[r2SCAN] monoclinic Cs2Al2P2S (C2/m, No. 12), (010) surface plane, 5.9 Å film: valence band maximum below the vacuum level = 3.82 eV